DFT results

Task: estimate the r2SCAN meta-GGA result for triclinic Ag1 Bi2 Np1 O8 (No. 2).
Answer: ΔEf -1.53 eV atom⁻¹

Task: estimate the r2SCAN meta-GGA result for BaF3 (R-3m).
Answer: ΔEf -3.14 eV atom⁻¹

Task: estimate the r²SCAN+rVV10 result for triclinic Sr(OH)Cl·4H2O (No. 2).
Answer: ΔEf -1.42 eV atom⁻¹

Q: What does r2SCAN meta-GGA give for orthorhombic In2 La1 Pd3 (No. 62)?
A: The ΔEf is -0.80 eV atom⁻¹.

Task: estimate the r²SCAN+rVV10 result for rhombohedral Cs1 Mn4 S8 (No. 166).
Answer: ΔEf -0.93 eV atom⁻¹

Task: estimate the r²SCAN+U result for tetragonal Fe1 Hf1 O6 Sb1 (No. 102).
Answer: ΔEf -2.40 eV atom⁻¹

Task: estimate the r2SCAN meta-GGA result for rhombohedral Ba1 Sr2 Zn9 (No. 166).
Answer: ΔEf -0.18 eV atom⁻¹

Q: What does r2SCAN meta-GGA give for tetragonal Gd1 O2 Te1 Y1 (No. 107)?
A: The ΔEf is -3.22 eV atom⁻¹.

Task: estimate the r2SCAN meta-GGA result for orthorhombic In3 Rh1 (No. 62).
Answer: ΔEf -0.37 eV atom⁻¹

Task: estimate the r2SCAN meta-GGA result for La4Ni2Zn3 (C2/m).
Answer: ΔEf -0.29 eV atom⁻¹

Q: What does r2SCAN meta-GGA give for tetragonal Cu4 Ni5 (No. 139)?
A: The ΔEf is 0.06 eV atom⁻¹.

Q: What does r²SCAN+rVV10 give for Eu(NH3)2Br2 (C2/m)?
A: The ΔEf is -0.92 eV atom⁻¹.

Q: What does r²SCAN+U give for rhombohedral Np1 O4 U1 (No. 166)?
A: The ΔEf is -3.73 eV atom⁻¹.

Task: estimate the r2SCAN meta-GGA result for trigonal Ni1 Sb2 Zn1 (No. 164).
Answer: ΔEf -0.13 eV atom⁻¹

Q: What does r2SCAN meta-GGA give for tetragonal As3 Ir1 Ni4 Y2 (No. 115)?
A: The ΔEf is -0.71 eV atom⁻¹.

Task: estimate the r2SCAN meta-GGA result for cubic Cu1 S4 V2 (No. 216).
Answer: ΔEf -1.00 eV atom⁻¹

Task: estimate the r2SCAN meta-GGA result for hexagonal Ir1 Nb3 Te6 (No. 182).
Answer: ΔEf -0.41 eV atom⁻¹

Q: What does r²SCAN+rVV10 give for tetragonal Cl5 K3 Zn1 (No. 140)?
A: The ΔEf is -2.04 eV atom⁻¹.

Q: What does r2SCAN meta-GGA give for monoclinic Cs1 F6 H1 Hg1 (No. 8)?
A: The ΔEf is -1.70 eV atom⁻¹.

Task: estimate the r2SCAN meta-GGA result for CaRhF6 (R-3).
Answer: ΔEf -2.67 eV atom⁻¹

Task: estimate the r2SCAN meta-GGA result for cubic Ca1 In1 Pd2 (No. 225).
Answer: ΔEf -0.69 eV atom⁻¹

Q: What does r2SCAN meta-GGA give for Pd5S2 (C2/c)?
A: The ΔEf is -0.24 eV atom⁻¹.

Task: estimate the r2SCAN meta-GGA result for monoclinic Ba2 F2 O9 Ti4 (No. 12).
Answer: ΔEf -3.52 eV atom⁻¹

Q: What does r2SCAN meta-GGA give for orthorhombic Co2 Mg4 Sc5 (No. 55)?
A: The ΔEf is -0.09 eV atom⁻¹.